DFT results

Task: estimate the r²SCAN result for C1 Ge7 (Pmm2, No. 25).
Answer: formation enthalpy 0.27 eV per atom

Task: estimate the HSE06 result for a neutral Y vacancy defect ($\mathrm{Vac_{Y}}$) (next to 6 Se) in S1 Se3 Tl2 Y2 (P3m1, No. 156) (32-atom cell, μ$_i$ = μ$_i$(pure element)) (remark: doubtful: it includes the strain energy of another functional's geometry).
Answer: formation energy E$_f$ 8.14 eV